Simulation summary

At the hybrid DFT (HSE06) level, the (1 0 0) facet of orthorhombic Ga5 P1 Sb4 [Imm2, orthorhombic] (6.3 Å slab) shows a calculated lowest direct bandgap of 0.847 eV. According to DFT (PBEsol), neutral Mg_Sn in hexagonal La1 Mg1 Sn1 [P6_3/mmc, hexagonal] (36-atom host supercell) has a N(E) within ~0.4 eV of EF of 0.563 states/eV per atom. At the PET-OMat-S (machine-learned potential) level, Cr_W (site 1 of 2) in tetragonal Ir5 Mg1 W4 [P4/mmm, tetragonal] (sublattice concentration 1/16) shows an energy of substitution of 0.24 eV. According to r2SCAN+rVV10, As_Sn in cubic Cu4 Sn1 Zn1 [F-43m, cubic] (sublattice concentration 1/4) has a N(E) within ~0.4 eV of EF of 0.227 states/eV per atom. At the r2SCAN+D4 level, a sheet of InSiTe3 [P-31m] (2 layers) shows an ionisation energy of 5.41 eV. According to DFT (r2SCAN), monoclinic Ni1 Sc3 Zn2 [P2/m, monoclinic] has a lattice constant a of 4.655 Å, a cell length b of 3.258 Å, a unit-cell parameter c of 7.284 Å, a calculated density of 5.144 g/cc, an avg. NN distance rNN of 2.774 Å and an average distance from Sc to its 14 nearest neighbors of 3.021 Å. At the DFT-LDA level, MgZn2S2Te [Imm2] shows a hole conductivity effective mass (directional harmonic mean) of 0.574 m_e. According to DFT (r2SCAN), neutral V_Pt in tetragonal Ga4 La2 Pt1 Zn3 [P-4m2, tetragonal] (40 atoms per supercell, pure elements as reference) has an energy of formation of 2.32 eV. At the TASK level, a 2D form of orthorhombic S1 Se1 Zr1 [Pmn2_1, orthorhombic] (5-layer stack) (remark: doubtful: the result may owe much to the strain of another method's geometry) shows an ionisation energy of 6.28 eV. At the DD-RSH-CAM level, Ge_S (site 4 of 5) in monoclinic ZnS (zinc monosulfide) [Cm, monoclinic] (sublattice concentration 1/20) shows a calculated gap between the highest occupied and lowest unoccupied levels of 0.000 eV. According to r2SCAN+D3(BJ)-ATM, the (11-20) surface of ScInN2 [P3m1] (3.6 Å film) (remark: doubtful: it includes the strain energy of another functional's geometry) has a surface energy γ of 1.62 J m⁻². At the DFT (r2SCAN) level, monoclinic Cs1 Mg1 Te2 Tl1 [C2/m, monoclinic] shows an average distance from Tl to its 3 nearest neighbors of 3.198 Å. At the hybrid DFT (HSE06) level, the (1 0 0) facet of monoclinic Ag1 Fe2 Pd8 [C2/m, monoclinic] (6.6 Å slab) (remark: doubtful: the result may have an error that comes from the set-up or the analysis) shows a maximum atom-resolved spin moment of 3.820 μ_B. According to MS1, a 2D form of monoclinic Mo1 S1 Se3 W1 [P2/m, monoclinic] (2-layer stack) (remark: doubtful) has a hole conductivity effective mass (directional harmonic mean) of 0.483 m_e. According to N12, Zn_Ni (next to 4 Al and 8 Ni) in tetragonal Al1 Ni6 Zr1 [P4/mmm, tetragonal] (sublattice concentration 1/24) has an energy of substitution of -0.25 eV. According to hybrid DFT (HSE06), the (100) surface of K3F2Br [Immm] (10.7 Å film) has a calculated band gap of 4.56 eV. According to DFT-LDA, Zn_In in monoclinic Al1 Ga1 In1 N3 [Cc, monoclinic] (sublattice concentration 1/6) has a calculated widest gap in the density of states around EF of 1.808 eV and a calculated gap between the highest occupied and lowest unoccupied levels of 0.000 eV. At the hybrid DFT (HSE06) level, BaCa2P2 [P-3m1] shows a mean atomic volume of 30.8 Å³/atom. At the TM level, hexagonal Cu1 Si1 Sm1 [P6_3/mmc, hexagonal] (remark: doubtful: it includes the strain energy of another functional's geometry) shows an E_form of -0.53 eV/atom. At the AM05 level, Pb_Ga in tetragonal Ca1 Ga1 Zn3 [I4mm, tetragonal] (sublattice concentration 1/5) (remark: doubtful: it includes the strain energy of another functional's geometry) shows an energy of substitution of 0.62 eV. According to HSEsol, the (1 1 0) facet of tetragonal B2 C1 S1 [I-42d, tetragonal] (5.8 Å slab) has a calculated lowest direct bandgap of 2.155 eV. At the DFT (r2SCAN) level, a neutral Au interstitial in Cs2AuBr7 [I4/mmm] (30-atom cell, from the pure elements) (remark: doubtful: the cell, or its vacuum, may be too small for this result) shows an energy of formation of 1.17 eV. According to DFT (PBEsol), the (1 0 0) facet of monoclinic Ba1 Ga2 Ge1 In1 [C2, monoclinic] (7.2 Å slab) (remark: doubtful) has a N(E) within ~0.2 eV of EF of 0.364 states/eV per atom. According to DSH, Si substituting for Ga (site 1 of 3) in In3Ga3Al2P8 [Pm] (1 in 6) has a calculated widest gap in the density of states around EF of 1.204 eV and a calculated gap between the highest occupied and lowest unoccupied levels of 0.000 eV. According to DFT (r2SCAN), Rh_Co in tetragonal C2 Co1 La1 [P4_1, tetragonal] (with 12.5% rhodium) has a lattice constant a of 3.878 Å, a unit-cell parameter c of 14.57 Å, an average of the 4 shortest interatomic distances from the doping site of 2.138 Å and a lattice volume change on a per-atom basis of 1.513 %. According to DFT (r2SCAN), Cs_K in tetragonal Cl2 F1 Fe1 K1 [P4/mmm, tetragonal] (sublattice concentration 1/6) has a M_tot per cell of 0.000 μ_B and a maximum atom-resolved spin moment of 3.446 μ_B. According to DFT (PBEsol), As substituting for S in Tl2HSI [P4mm] (1 in 6) (remark: doubtful) has a M_tot per cell of 0.333 μ_B and a maximum atom-resolved spin moment of 0.056 μ_B. According to hybrid DFT (HSE06), the (0 1 0) facet of monoclinic As1 Bi1 Ru1 [P2_1/c, monoclinic] (12.9 Å slab) (remark: doubtful: it includes the strain energy of another functional's geometry) has a surface energy γ of 0.85 J m⁻². According to DFT-LDA, neutral V_Ge (site 1 of 4) in orthorhombic Ba3 Ge4 [Cmmm, orthorhombic] (28-atom host supercell) has a calculated gap between the highest occupied and lowest unoccupied levels of 0.000 eV. At the r2SCAN+rVV10 level, Mn3Al9Ga [Cc] (far pair) (remark: doubtful: it includes the strain energy of another functional's geometry) shows a defect–defect interaction energy (negative if attractive) of 0.008 eV. According to hybrid DFT (HSE06), N_O in orthorhombic Au1 Fe3 O1 [Cmcm, orthorhombic] (sublattice concentration 1/6) has a N(E) within ~0.4 eV of EF of 0.234 states/eV per atom, a near-EF spin polarization of -23.46 %, a M_tot per cell of 62.09 μ_B and a maximum atom-resolved spin moment of 3.473 μ_B. According to DFT (PBEsol), rhombohedral Li7 O6 Ta1 [R3, rhombohedral] has a calculated widest gap in the density of states around EF of 4.472 eV and a calculated gap between the highest occupied and lowest unoccupied levels of 4.472 eV.